r2SCAN+rVV10 run on Zr2CoGe (P2_1/m) finished: formation energy = -0.61 eV/atom
GAM run on Ti4TaN4 (I4/m) (remark: doubtful: it includes the strain energy of another functional's geometry) finished: formation energy = -0.89 eV/atom